Calculated properties

compound; space group; system; functional; remark; result
gas-phase dissociation V(NEtMe)2 → V(NEtMe) + NEtMe; -; -; PBE0-D3(BJ)//ωB97X-D3(BJ); not checked against measurements; bond dissociation energy at 0 K 3.07 eV
gaseous Se(NEtMe)(OH); -; name: (ethylmethylamido)(hydroxo)selenium; binary-encounter-Bethe (BEB) theory on Hartree-Fock orbitals with an ωB97M-V threshold; not checked against measurements; "total electron-impact ionization cross section at 70 eV 15.6 Å²; total electron-impact ionization cross section at 100 eV 15.3 Å²; total electron-impact ionization cross section at 200 eV 12.2 Å²; total electron-impact ionization cross section at 500 eV 7.17 Å²; total electron-impact ionization cross section at 1000 eV 4.35 Å²"
clean Si(001)-2x1, As top layer; -; reaction Sb (adatom) + As (top layer) → Sb (top layer) + As (adatom) (incorporation of an adatom), lateral cell area of 2.36 nm²; r²SCAN+rVV10; -; "mean length of the Sb atom's bonds to the host (as an adatom) 2.64 Å; mean length of the Sb atom's bonds to the host (in the top layer) 2.62 Å"
supported Mn_6 cluster on bare TiN(111), Ti-terminated; -; before reaction with the surface; r²SCAN+rVV10; "this method missed its lab check; a larger cell may hold a lower, longer shape; the slab's magnetism may be an artefact"; energy of the heaped or upright form less the flat-lying form 1.26 eV
2H-MoTe2; P63/mmc; As on Mo's site; DD-RSH-CAM; this method missed its lab check; highest stable charge 1 e
InGaZnO4; #10; S-for-O substitution, Ga and Zn ordered in rows, charge +3, spin 1/2, on the O site with 3 In and 1 Zn at a mean 2.12 Å, about C1 symmetry, nucleus: O with 1 Zn at 2.02 Å, 2 In at 2.16 to 2.20 Å and 1 S at 2.27 Å, 2.27 Å from the atom with the most spin; DFT-HSE06; this charge is never the stable one; net p spin on the atom (in its PAW sphere) 0.256 electrons
asymmetric Σ3 [1-10] tilt grain boundary with (77-5)/(-1 -1 11) boundary planes in fcc Al; -; -; DFT-r2SCAN; -; shortest Al-Al distance 2.70 Å
the gas-phase reaction TaF4(NEt2) → TaF3(NEt2) + F; -; -; ωB97M(2)//PBE0-D3(BJ); -; bond dissociation enthalpy at 298 K 584.2 kJ/mol
F-doped amorphous Ga-Zn-O (one F_O, Ga:Zn = 1:5); -; 4-fold O site, pre-defect Zn–O distances 1.90/1.95/1.99/2.06 Å; DD-PBE0; "a learned potential made the glass; not checked against measurements; one site in one model; includes a lasting rearrangement of the glass"; transition level below conduction band (+1/-1) 0.11 eV
NbN/GaN/NbN stack in short circuit ((0001)-oriented wurtzite film, Nb-terminated (111) electrodes); -; 8 cation planes thick, rock-salt NbN strained to fit the film, single domain, planes counted from the interface that the polarization points away from; r²SCAN+rVV10; "not checked against measurements; an interface reacted"; "out-of-plane polar cation-anion offset in cation plane 1 0.62 Å; out-of-plane polar cation-anion offset in cation plane 2 0.63 Å; out-of-plane polar cation-anion offset in cation plane 3 0.63 Å; out-of-plane polar cation-anion offset in cation plane 4 0.63 Å; out-of-plane polar cation-anion offset in cation plane 5 0.63 Å; out-of-plane polar cation-anion offset in cation plane 6 0.63 Å"
the aqueous cleavage of the Si-Ge bond of Si(GeH3)2(OH)-GeH3 (a cluster model of SiGe) by HF; -; 3 further explicit waters, etchant at 1 mol/L, associative path; ωB97M-V/SMD//B3LYP-D4; "this method missed its lab check; ωB97M-V's barriers for Ge and SiGe are far above those from measured etch rates"; "Gibbs energy barrier at 25 °C (largest rise from the reactants or any minimum reached first) 71.9 kJ/mol; log10 of the Eyring rate per bond in s⁻¹ (25 °C, 1 mol/L of etchant) 0.2; log10 of the second-order Eyring rate constant per bond in L mol⁻¹ s⁻¹ (25 °C, dilute limit) 0.2"
atomic Br adsorbed on Si-terminated C49-TiSi2(021) (axes a < c < b); -; -; rev-vdW-DF2; -; "shortest bond from adsorbate Br to surface Si 2.34 Å; shortest bond from adsorbate Br to surface Ti 2.73 Å"
Ni2Al3; #164; Cu-for-Ni substitution; DFT-PBEsol; not checked against measurements; "formation energy relative to that of Cu's most stable site (extreme Ni-rich limit, where a native defect costs no energy) 0.13 eV; formation energy relative to that of Cu's most stable site (extreme Al-rich limit, where a native defect costs no energy) 0.00 eV; formation energy relative to that of Cu's most stable site (chemical potentials midway between their two extremes) 0.00 eV"
gaseous ClF⁺; -; doublet, cation of: chlorine monofluoride; ωB97X-D3(BJ); -; "Hirshfeld charge on the Cl atom 0.81 e; Hirshfeld charge on the F atom 0.18 e; Hirshfeld spin population on the Cl atom 0.77; Hirshfeld spin population on the F atom 0.23"
antipolar orthorhombic (Pbca) ZrO2 with Sr on 3.12% of the cation sites and compensating vacancies on 1.56% of the O sites; -; clamped to the polar phase's (111) plane at -3% biaxial strain, in its own lowest orientation, one quasi-random Zr31SrO63 cell; HSE06 on r²SCAN+rVV10 geometries; not checked against measurements; energy relative to the polar Pca21 film -21.9 meV per formula unit
zinc-blende AlP; #216; W interstitial; DFT-r2SCAN; -; "distance from the W atom to its nearest neighbour, Al (charge +3) 2.60 Å; distance from the W atom to its nearest neighbour, Al (charge +2) 2.52 Å; distance from the W atom to its nearest neighbour, Al (charge +1) 2.51 Å; distance from the W atom to its nearest neighbour, Al (charge 0) 2.48 Å"